Simulation summary

r²SCAN+SOC gives tetragonal K2PtCl4F2 [I4/mmm] a SOC-induced valence-band spin splitting of 0.00 meV, a valence-band spin-splitting strength α_v of 0.00 eV Å, a magnitude of the conduction-band spin splitting of 0.00 meV and a linear spin-splitting coefficient of the conduction band of 0.00 eV Å.
r²SCAN+SOC predicts that LuVO4 [Cmcm] has a SOC-induced valence-band spin splitting of 0.00 meV, a valence-band spin-splitting strength α_v of 0.00 eV Å, a magnitude of the conduction-band spin splitting of 0.00 meV and a linear spin-splitting coefficient of the conduction band of 0.00 eV Å.
r²SCAN+SOC gives orthorhombic C7NBrF4 [Pna21] a SOC-induced valence-band spin splitting of 10 meV, a valence-band spin-splitting strength α_v of 0.09 eV Å and a magnitude of the conduction-band spin splitting of 0.00 meV.
r²SCAN+SOC predicts that C18H16O2 [P21/c] has a SOC-induced valence-band spin splitting of 0.00 meV, a valence-band spin-splitting strength α_v of 0.00 eV Å, a magnitude of the conduction-band spin splitting of 0.00 meV and a linear spin-splitting coefficient of the conduction band of 0.00 eV Å.
r²SCAN+SOC gives orthorhombic Sr3CaSb2S [Immm] a SOC-induced valence-band spin splitting of 0.00 meV, a valence-band spin-splitting strength α_v of 0.00 eV Å, a magnitude of the conduction-band spin splitting of 0.00 meV and a linear spin-splitting coefficient of the conduction band of 0.00 eV Å.
r²SCAN+SOC gives bismuthinite (Bi2S3) [Pnma] a SOC-induced valence-band spin splitting of 0.00 meV, a valence-band spin-splitting strength α_v of 0.00 eV Å, a magnitude of the conduction-band spin splitting of 0.00 meV and a linear spin-splitting coefficient of the conduction band of 0.00 eV Å.
r²SCAN+SOC predicts that monoclinic LiPaBr6 [C2] has a SOC-induced valence-band spin splitting of 0.00 meV and a magnitude of the conduction-band spin splitting of 1 meV.
r²SCAN+SOC gives trigonal Sr10(AsO4)6S [P-3] a SOC-induced valence-band spin splitting of 0.00 meV, a valence-band spin-splitting strength α_v of 0.00 eV Å, a magnitude of the conduction-band spin splitting of 0.00 meV and a linear spin-splitting coefficient of the conduction band of 0.00 eV Å.